Computed values

| compound | symmetry | theory | result |
|---|---|---|---|
| Cm$_{2}$Br$_{5}$ | P2$_{1}$/m, no. 11 | r2SCAN+rVV10 | electron effective mass along b 8.6 m₀ |
| dravite (NaMg$_{3}$Al$_{6}$Si$_{6}$O$_{18}$(BO$_{3}$)$_{3}$(OH)$_{4}$) | - | r2SCAN | m$_{e}$* in the ab plane 0.52 m₀; electron mass parallel to the c-axis 0.54 m₀ |
| MgMn$_{2}$(PO$_{4}$)$_{2}$F$_{2}$ | P1, no. 1 | r2SCAN+U | m$_{e}$* along a 2.4 m₀; electron mass 10° off the [01$\bar{1}$] direction 15 m₀ |
| LiAuBr$_{4}$ | P2$_{1}$/c, no. 14 | r2SCAN+rVV10 | electron effective mass m$_{e}$* at 8° from c 0.63 m₀; effective mass of electrons at an angle of 8° to the normal of the (100) plane 0.75 m₀; electron effective mass along b 3.4 m₀ |
| Ba4SrO5 | I4/m | r2SCAN | m$_{e}$* in the ab plane 0.51 m₀; electron mass parallel to the c-axis 0.57 m₀ |
| Cs$_{2}$RbScBi$_{2}$ | Ibam, no. 72 | r2SCAN+rVV10 | m$_{e}$* along a 0.34 m₀; electron effective mass along b 0.40 m₀; electron mass parallel to the c-axis 0.44 m₀ |
| RbTlBe$_{2}$F$_{6}$ | Imma, no. 74 | r2SCAN | m$_{e}$* along a 0.31 m₀; electron effective mass along b 15 m₀; electron mass parallel to the c-axis 21 m₀ |
| Tl$_{2}$Hf(BO$_{3}$)$_{2}$ | R$\bar{3}$m, no. 166 | r2SCAN+rVV10 | m$_{e}$* in the ab plane 1.2 m₀; electron mass parallel to the c-axis 0.95 m₀ |
| Ca$_{12}$Co$_{7}$FeO$_{24}$ | P2, no. 3 | r2SCAN+U | m$_{e}$* along a 15 m₀ |
| MnPO4 | P-1 | r2SCAN+U | electron effective mass m$_{e}$* at 3° from c 0.97 m₀; electron mass 9° off the [1$\bar{1}$0] direction 1.7 m₀; electron mass 5° off the [110] direction 12 m₀ |
| Sr$_{2}$PbF$_{6}$ | Immm, no. 71 | r2SCAN | m$_{e}$* along a 0.65 m₀; electron effective mass along b 0.73 m₀; electron mass parallel to the c-axis 2.8 m₀ |
| Li2NiMn(PO4)2 | P21/m | r2SCAN+U | electron effective mass along b 3.0 m₀ |